DFT results

## rearranged form of bare monoclinic HfO2(001), then modified (O replaced by S: 8.5 per nm²), recoil ejection of Hf from the surface, kick along the outward normal to the Hf atom, which has 2 Hf-O and 4 Hf-S bonds to the surface and lies 1.38 Å below the highest atom, 1.06 nm² cell at 0 K
r2SCAN results
pre-kick mean Hf-O bond length to the surface: 2.17 angstrom
pre-kick mean Hf-S bond length to the surface: 2.50 angstrom
pre-kick Bader charge of the kicked Hf: 2.27 e
mean partial charge from Bader analysis on the oxygen attached to it before momentum transfer: -1.33 e
mean partial charge from Bader analysis on the sulfur attached to it before momentum transfer: -1.08 e